Calculations on a neutral Al vacancy in hexagonal ordered SrGa₁.₅Al₀.₅ (space group P6̄m2) (24-atom supercell) with r2SCAN yield a mean outward shift of the defect site's first shell of neighbours of 0.085 Å and a largest shift of a host atom of 0.085 Å.
With r2SCAN, we obtain for a neutral Sb-on-As antisite (site 1 of 6) in GaAl6As6Sb (space group R3m) (42-atom cell) a mean outward shift of the defect site's first shell of neighbours of 0.135 Å and a largest shift of a host atom of 0.141 Å.
Calculations on a neutral P antisite on the Ga site in monoclinic ordered Ga₀.₅Al₀.₅P (space group P2/m) (48-atom supercell) with r2SCAN yield a mean outward shift of the defect site's first shell of neighbours of 0.018 Å and a largest shift of a host atom of 0.065 Å.
Calculations on a neutral As vacancy (site 3 of 4) in monoclinic BeAs₂ (space group P2₁/c) (48-atom supercell) with r2SCAN yield a mean outward shift of the defect site's first shell of neighbours of 0.055 Å and a largest shift of a host atom of 0.342 Å.